Ti₄PdS₈ (space group I4̄m2, #119), (001)-oriented surface, film thickness 9.9 Å by TM (remark: doubtful) → electron work function 5.35 eV
LaFe (space group R3̄m, #166), (112̄0)-oriented surface, film thickness 5.9 Å by r2SCAN meta-GGA (remark: doubtful) → electron work function 3.02 eV
Y₂InAlN₄ (space group Pm, #6), neutral Y vacancy (V_Y) (site 1 of 2), calculated in a cell of 32 atoms by HSE06 hybrid DFT (remark: doubtful) → calculated max. energy gap near E_F 0.802 eV
Nb₃MoCo₄Si₄ (space group Pm, #6) by HSE06 hybrid DFT → calculated E_gap 0.00 eV
CsYTe₂ (space group Cmcm, #63) by r2SCAN meta-GGA → mean atomic volume 39.8 A^3/atom
Al₂Se₂Te (space group Immm, #71) by HSE06 hybrid DFT → Hill shear modulus 36.39 GPa, E_Hill 89.33 GPa, VRH Poisson's ratio 0.228, longitudinal sound velocity v_l (polycrystalline) 4.665 km/s, transverse wave speed c_T in a polycrystalline solid 2.771 km/s, Debye temperature from elastic constants 317.6 K
Sc₂WBiO₈ (space group Cmmm, #65) by DFT (PBEsol) → mean atomic volume 12.4 A^3/atom
Cs₃RbLi₂Sb₂ (space group Pm, #6) by r2SCAN meta-GGA → average electron effective mass 0.22 m_0
Ti₂PdSi₂ (space group P4/mbm, #127) by DFT (PBEsol) → density of states N(E) averaged over approximately E_F ± 0.4 eV 0.579 states/eV per atom
MgIn₇ (space group Fm3̄m, #225), neutral In vacancy (V_In) (next to 10 In and 2 Mg), calculated in a cell of 32 atoms by r2SCAN meta-GGA (remark: doubtful) → density of states N(E) averaged over approximately E_F ± 0.4 eV 0.470 states/eV per atom
ZnIn₈ (space group I4/mmm, #139), (101)-oriented surface, film thickness 8.2 Å by r2SCAN meta-GGA → electron work function 3.97 eV
Mg₄RhPd₂Ag (space group R3̄m, #166), neutral Ag vacancy (V_Ag), calculated in a cell of 32 atoms by TM → density of states N(E) averaged over approximately E_F ± 0.4 eV 0.407 states/eV per atom